Computed values

transition-state theory on r2SCAN+rVV10 predicts that the reaction RuO4 → RuO3* + O* at a full inhibitor layer of trimethoxy(propyl)silane (bound by Si(nPr)(OMe)3 → SiC5H13O2* + CH3O*; 1.7 per nm²) on bare TiN(100) (1.78 nm² cell, gas at 10 Pa) (remark: not checked against measurements; an unconfirmed saddle; other bonds change too; with estimated vibrations) has a log10 of the reverse rate constant in s⁻¹ (250 °C) of 9.1 and a log10 of the reaction probability per collision (250 °C) of 0.0.

r2SCAN+rVV10 gives the reaction [S]* + Ru(tmm)(CO)3 → [S]Ru(tmm)(CO)2* + CO (Ru(tmm)(CO)3 = tricarbonyl(trimethylenemethane)ruthenium) at a full inhibitor layer of benzenethiol (bound by PhSH → C6H5* + S* + ½ H2; 1.9 per nm²) on bare (0001) face of ruthenium (1.57 nm² of surface per supercell) (remark: an unconfirmed saddle) a reacting Ru-S distance at the transition state of 2.94 Å and a reacting Ru-C distance at the transition state of 2.65 Å.

TASK predicts that interstitial H near the interface of SiO2 on Si(001) (model 3) (8.3 Å into the Si from interface 1, bonded to 2 Si at charge +1, bonded to 1 Si at charge -1) (remark: one site in one model; a metastable level in HSE06; the same calculation in HSE06 missed its lab check) has a transition level above valence band of Si (+1/0) of 0.65 eV and a transition level above valence band of Si (0/-1) of 0.56 eV.

LAK on r2SCAN geometries predicts that an O atom (bonded to 1 In, 1 Ga and 1 Zn at 1.86 to 2.16 Å) in amorphous indium gallium zinc oxide with an atomic ratio of In:Ga:Zn = 3:2:1 (pristine structure from quench run 1) (remark: such values missed their lab check; a learned potential made the glass; the sign means little, as η is near 1) has a quadrupole coupling C_Q of ¹⁷O of 3.23 MHz.

ωB97X-D3(BJ) predicts that the gas-phase reaction Hf(MeCp)2(CH3)2 + cyclo[OSiH2OSiH2] → Hf(OSiH2OSiH2CH3)(MeCp)2(CH3) (second reactant: a molecular model of a siloxane ring of two Si; surface modeled: silica) has a reaction entropy at 298 K and 1 bar of -150.4 J/(mol K) and a zero-point contribution to the reaction enthalpy of 6.3 kJ/mol.

r2SCAN+rVV10//rev-vdW-DF2 gives H loss from cyclic CH2CH2CH2CH2CH2* to cyclic CH2CH2CH2CH2CH* and adsorbed H on Si-terminated NiSi2(111) (remark: the same calculation in rev-vdW-DF2 missed its lab check) an activation barrier from the adsorbed reactant of 1.36 eV and an energy of the transition state relative to the gas-phase reactant of 0.95 eV.

RPBE//r2SCAN+rVV10 gives the removal of one surface atom as SiH4(g) on initially bare Si(100), with buckled dimers (p(2×2)), after adsorbing 13.5 H per nm² (1.18 nm² cell) (remark: not checked against measurements; a rebuilt layer, which a real surface needn't reach; an upper bound) a removal energy (at the easiest site found, with any ligands taken from the surface) of -0.32 eV.

r²SCAN gives a Zn atom (bonded to 4 O; to 3 O without the defect; 3.98 Å from the defect) at interstitial H (charge -1; as a hydroxyl; nearest metals Zn at 2.4 Å, Zn at 2.5 Å, Zn at 2.6 Å, In at 3.1 Å and Ga at 3.3 Å) in amorphous InGaZnO4 of low density (5.24 g/cm³) (remark: not checked against measurements; a learned potential made the glass; metals trap two of the electrons, and in HSE06 such forms are almost never as stable as charge +1; includes a lasting rearrangement of the glass; without the cell's charged background, about 0.2 eV higher per unit of positive charge; with the core hole its sign may differ) an initial-state Zn 1s binding-energy shift (relative to its element's mean in the defect-free film) of -0.30 eV and an initial-state Zn 1s binding-energy shift (relative to the same atom without the defect) of -0.10 eV.

one-shot HSE06 on r2SCAN+rVV10 orbitals and geometries gives a free-standing (100) film of 6 cation layers cut from polar orthorhombic (Pca21) ZrO2 (polar axis c, at +1.5% biaxial strain, bare) (remark: not checked against measurements; it may have no barrier to the lower form; only metastable; the k-mesh can miss a band edge) an electron affinity (from the bulk band edge, mean of both faces) of 2.90 eV.

CCSD(T)//ωB97X-D3(BJ) predicts that the SnCl3⁻ + Br dissociation channel of electron attachment to an isolated SnCl3Br molecule (remark: not checked against measurements) has a thermochemical threshold energy at 0 K of -1.08 eV.

HSE06 on r2SCAN geometries predicts that an O atom (bonded to 2 Ga and 2 Zn; to 1 Ga and 3 Zn without the defect; 2.69 Å from the defect) at an O vacancy holding two H (charge 0; as two H on metals; the missing O was bonded to 2 Ga and 1 Zn; nearest metals Ga at 1.9 Å, Zn at 1.9 Å, Ga at 2.2 Å, Ga at 2.8 Å and In at 3.6 Å) in amorphous In-Ga-Zn oxide (In:Ga:Zn = 2:1:1) (remark: such values missed their lab check; a learned potential made the glass; includes a lasting rearrangement of the glass; the sign means little, as η is near 1) has a quadrupole coupling C_Q of ¹⁷O of -2.41 MHz.

LDA gives Mg/Hf co-substituted wurtzite AlN with cation-site fractions of 16.7% Mg and 16.7% Hf ((0001)-oriented film at +3% biaxial strain, single Al32Mg8Hf8N48 special quasirandom structure) (remark: not checked against measurements) a lattice constant a of 3.315 Å and a lattice constant c of 4.768 Å.